First-principles data

non-spin-polarized r2SCAN+rVV10//rev-vdW-DF2 run on the reaction CH3C(O)NCH* + O* → CH3C(O)NC* + OH* on Rh(111) (remark: the same calculation in rev-vdW-DF2 missed its lab check; these minima needn't be the lowest) finished: forward barrier height from the neighbouring reactant-side minimum to the transition state = 1.203 eV, barrier of the reverse reaction from the nearest minimum on the product side of the transition state = 1.418 eV
r2SCAN ΔSCF run on amorphous InGaZnO_x (In/Ga/Zn molar ratio 3/2/1), In atom (with a share of the trapped electrons; neighbours O at 2.10, 2.16, 2.22 and 2.31 Å; nearest metal In at 2.82 Å; 5.3 Å from the defect) at interstitial H (charge -1; as a hydroxyl; nearest metals In at 2.6 Å, In at 2.7 Å, In at 2.9 Å, In at 2.9 Å and Ga at 3.2 Å) (remark: not checked against measurements; a learned potential made the glass; it may ionize in a larger cell; metals trap two of the electrons, and in HSE06 such forms are almost never as stable as charge +1; without the cell's charged background, about 0.2 eV higher per unit of positive charge) finished: In 3d XPS binding energy shift vs. the mean over In atoms in the defect-free film = -0.58 eV
r2SCAN+rVV10//rev-vdW-DF2 run on O-covered TiN(100) surface with N/Ti termination (atomic O adlayer), simulation cell of 1.07 nm² in the surface plane (remark: not checked against measurements; the surface itself rearranges; may be far too high, as forms that rebuild the surface were set aside) finished: average formation energy per adsorbed species at 11.2 per square nanometre, relative to O2 in the gas phase = -2.11 eV
RPBE on rescaled PBEsol geometries run on cubic NiAl [Pm-3m], (5 5 -1)-oriented surface, unreconstructed, vicinal to (110), second most stable step-edge termination (PBEsol, mid-range chemical potentials), lowest-coordinated atom 7-fold Ni, deficit of 0.5 Al atoms per period relative to bulk plus terraces (remark: not checked against measurements) finished: specific surface energy (chemical potentials midway between the pure elements' limits) = 1.61 J m⁻²
a collision-limit estimate on r2SCAN-D4//PBE0-D3(BJ) run on gas-phase reaction Hf(OH) → Hf + OH (remark: not checked against measurements; spin-orbit coupling is treated only roughly) finished: log10 of the upper limit to the high-pressure-limit rate constant (s⁻¹) at 200 °C = -42.6, log10 of the upper limit to the high-pressure-limit rate constant (s⁻¹) at 300 °C = -32.5, log10 of the upper limit to the high-pressure-limit rate constant (s⁻¹) at 400 °C = -25.4
ωB97M-V//ωB97X-D3(BJ) run on product complex for the gas-phase abstraction reaction MoF6 + CH3 → MoF5 + CH3F, total electron spin 1/2 (remark: not checked against measurements) finished: enthalpy relative to the separated reactants at 298 K = -171.9 kJ/mol
DD-PBE0 run on oxygen vacancy in amorphous InGaZnO4 (remark: a learned potential made the glass; not checked against measurements; some of its traps are shallow in r2SCAN, and may ionise in a larger cell) finished: SD of the (+2/0) CTL over sites = 0.32 eV, transition energy E(+2/0), standard deviation over sites, after any downhill jump in each charge state = 0.34 eV, SD over sites of the +2/0 charge transition level, without a site change between charge states = 0.34 eV
r²SCAN run on a-InGaO (In:Ga = 1:2), O atom (bonded to 1 In and 2 Ga at 1.81 to 2.13 Å) (the higher in coupling of 2 such), quenched sample no. 1, free of defects (remark: such values missed their lab check; a learned potential made the glass) finished: ¹⁷O QCC (C_Q) = 4.56 MHz, quadrupolar asymmetry parameter ηQ = 0.48
r²SCAN run on NiSi [Pnma], free-standing 0.77 nm thick (100) film, 12 atomic layers, both faces Si-terminated and cut 0.87 Å above the next Ni layer, with 5.4 Cl atoms/nm² adsorbed in an ordered layer on the top face, 300 K, current along [010], by projection on atomic spheres finished: ballistic conductance projected onto the Cl adsorbate, normalized to the total = 1.7 %, fraction of the ballistic conductance carried by layer 1 from the top (Si) = 2.4 %, fraction of the ballistic conductance carried by layer 2 from the top (Ni) = 16.6 %, fraction of the ballistic conductance carried by layer 3 from the top (Ni) = 9.4 %, fraction of the ballistic conductance carried by layer 4 from the top (Si) = 3.1 %, fraction of the ballistic conductance carried by layer 5 from the top (Si) = 2.5 %
transition-state theory on HSE06-D3(BJ)//r2SCAN+rVV10 run on amorphous Si3N4 with 4.3×10¹⁴ cm⁻² NH2 and 4.3×10¹⁴ cm⁻² NH, trichloro(cyclopentadienyl)hafnium adsorbed on a full inhibitor layer of acetic acid (bound by AcOH + NH2* → C2H3O2* + NH3; 4.3 per nm²), less one molecule per cell,, lateral cell area 1.16 nm², under 10 Pa of gas (remark: not checked against measurements; one patch of a glass that a learned potential made; the slab has a lower form; with estimated vibrations) finished: base-10 logarithm of the equilibrium fractional coverage of the intact adsorbate at 250 °C, without reactions = -0.7
HSE run on tetragonal (P42/nmc) ZrO2 with Ba on 6.25% of the cation sites and Mo on 6.25% of the cation sites, stress-free, one quasi-random Zr28Ba2Mo2O64 cell (remark: not checked against measurements; the tetragonal cell is distorted, and is tetragonal only on average) finished: mean optical dielectric constant = 4.71
PBE0-D3(BJ)//ωB97X-D3(BJ) run on the gas-phase dissociative ionization e⁻ + InCl2I → InCl2⁺ + I + 2 e⁻ (remark: not checked against measurements) finished: minimum energy thermochemically required for the reaction at 0 K = 10.74 eV